one additional Cl atom incorporated in an amorphous TiSi matrix, one structural model, bottleneck (highest saddle) of the easiest percolating pathway, distances to Ti: 2.18, 2.24, 2.35 Å
functional: DFT (r2SCAN)
remark: a learned potential made the glass
imaginary mode frequency of Cl, lowest of three, host atoms frozen: 52 cm-1
vibrational wavenumber of Cl in the frozen host (intermediate of three modes): 254 cm-1
ω_max of the three Cl vibrational modes in the frozen-host approximation: 468 cm-1